Calculated properties

compound, space group, case, theory, remark, result
RhAl, Pm3̄m, "randomly distributed Al_Rh substitutional defects, 6% of Rh sites, equivalent to 2.8 per 100 total lattice sites", GGA-PBEsol, -, density of states at the Fermi level 0.35 states/(eV atom)
amorphous phase of Ru₂₀Si₈₀, -, quenched from the melt, r2SCAN on PBEsol geometries, not fully relaxed; a learned potential made the glass, density of states at the Fermi level 0.24 states/(eV atom)
RuAl, Pm3̄m, "suspended (110)-oriented film, 1.05 nm in thickness,, 5 layers of atoms, upper face decorated with ordered fluorine adatoms at an areal density of 7.9 nm⁻²", RPBE on rescaled r2SCAN geometries, functionals differ widely on its moments, density of states at the Fermi level (per atom of the conductor) 1.09 states/(eV atom)
RhSi, Pnma, "randomly placed Si vacancies, 6.0 per 100 lattice sites, or 12% of the Si sites", r2SCAN on PBEsol geometries, "a cell changed shape, which a film might not allow", density of states at the Fermi level 0.35 states/(eV atom)
Rh, Fm3̄m, "randomly distributed P_Rh substitutional defects, 2.9 defects per 100 lattice sites", LDA on PBEsol geometries, -, density of states at the Fermi level 1.2 states/(eV atom)
NiAl, Pm3̄m, "randomly distributed Al_Ni substitutional defects, 24% of Ni sites, equivalent to 11.8 per 100 total lattice sites", r2SCAN on PBEsol geometries, "a cell changed shape, which a film might not allow", density of states at the Fermi level 0.28 states/(eV atom)
Ir, Fm3̄m, "suspended (110)-oriented film, 0.68 nm in thickness,, 5 layers of atoms, upper face decorated with ordered hydrogen adatoms at an areal density of 9.5 nm⁻²", PBEsol + non-self-consistent spin-orbit coupling on rescaled r2SCAN geometries, functionals differ widely on its moments, density of states at the Fermi level (per atom of the conductor) 1.62 states/(eV atom)
Mo, Im3̄m, "free-standing wire, 0.75 nm across and running along [100],, 9 atoms per unit cell", PBEsol + non-self-consistent spin-orbit coupling on rescaled r2SCAN geometries, functionals differ widely on its moments, density of states at the Fermi level 1.47 states/(eV atom)
CoSi₂, Fm3̄m, "suspended (111)-oriented film, 0.61 nm in thickness,, 6 atomic planes, both surfaces ending in Si 0.77 Å above the adjacent Co plane as cut, ordered N overlayer adsorbed on the upper surface at a coverage of 8.2 atoms nm⁻²", RPBE on rescaled r2SCAN geometries, -, density of states at the Fermi level (per atom of the conductor) 0.527 states/(eV atom)
WC, P6̄m2, "suspended (112̄0)-oriented film, 0.44 nm in thickness,, 3-layer slab", r²SCAN, "magnetic here, unlike the bulk, perhaps spuriously; functionals differ widely on its moments; another spin state competes", density of states at the Fermi level 0.591 states/(eV atom)
CoSi, P2₁3, "free-standing wire, 1.21 nm across and running along [100],, 48 atoms per unit cell, composition Co₂₄Si₂₄", RPBE on rescaled r2SCAN geometries, functionals differ widely on its moments, density of states at the Fermi level 0.550 states/(eV atom)
NiSi, Pnma, "randomly distributed Pt_Ni substitutional defects, 12% of Ni sites, equivalent to 6.2 per 100 total lattice sites", GGA-PBEsol, -, density of states at the Fermi level 0.28 states/(eV atom)
W₂N, I4₁/amd, "randomly distributed Cl_N substitutional defects, 19% of N sites, equivalent to 6.2 per 100 total lattice sites", r2SCAN on PBEsol geometries, "the lattice partly rebuilt itself on relaxing; a cell changed shape, which a film might not allow; not fully relaxed", density of states at the Fermi level 0.46 states/(eV atom)
TaAs, I4₁md, "free-standing wire, 0.44 nm across and running along [100],, 3 atoms per unit cell, composition TaAs₂", PBEsol on rescaled r2SCAN geometries, the relaxation wasn't fully converged, density of states at the Fermi level 0.702 states/(eV atom)
Pt, Fm3̄m, "suspended (110)-oriented film, 1.11 nm in thickness,, 8-layer slab", r2SCAN on rescaled PBEsol geometries, -, density of states at the Fermi level 2.08 states/(eV atom)
NbSi₂, P6₂22, "free-standing wire, 0.65 nm across and running along [0001],, 15 atoms per unit cell, composition Nb₅Si₁₀", r²SCAN, partly reconstructed from the ideal cut, density of states at the Fermi level 0.308 states/(eV atom)
Ag, Fm3̄m, "free-standing wire, 1.32 nm across and running along [110],, 23 atoms per unit cell", PBEsol on rescaled r2SCAN geometries, -, density of states at the Fermi level 0.274 states/(eV atom)
NiSi2, Fm-3m, "randomly placed interstitial N atoms, 12.1 per 100 lattice sites", GGA-PBEsol, not fully relaxed, density of states at the Fermi level 0.24 states/(eV atom)
Cu, Fm3̄m, "randomly distributed Al_Cu substitutional defects, 12.0 defects per 100 lattice sites", LDA on PBEsol geometries, -, density of states at the Fermi level 0.30 states/(eV atom)
TaN, P6̄m2, "free-standing wire, 0.44 nm across and running along [0001],, 4 atoms per unit cell, composition Ta₂N₂", r²SCAN, "magnetic here, unlike the bulk, perhaps spuriously", density of states at the Fermi level 0.345 states/(eV atom)
NbAs, I4₁md, "suspended (001)-oriented film, 1.18 nm in thickness,, 8 atomic layers thick, inequivalent surfaces, Nb termination on top", RPBE on rescaled r2SCAN geometries, -, density of states at the Fermi level 0.426 states/(eV atom)
W, Im3̄m, "suspended (110)-oriented film, 0.67 nm in thickness,, 3 layers of atoms, upper face decorated with ordered chlorine adatoms at an areal density of 7 nm⁻²", r²SCAN, -, density of states at the Fermi level (per atom of the conductor) 0.788 states/(eV atom)
WSi₂, I4/mmm, "random distribution of tungsten vacancies, 17% of W sites, equivalent to 5.8 per 100 total lattice sites", LDA on PBEsol geometries, -, density of states at the Fermi level 0.14 states/(eV atom)
MoP, P-6m2, "free-standing 0.8 nm thick (0001) film, 5 atomic layers, both faces Mo-terminated, with 5.5 F atoms/nm² adsorbed in an ordered layer on the top face", PBEsol + non-self-consistent spin-orbit coupling on rescaled r2SCAN geometries, -, density of states at the Fermi level (per atom of the conductor) 1.02 states/(eV atom)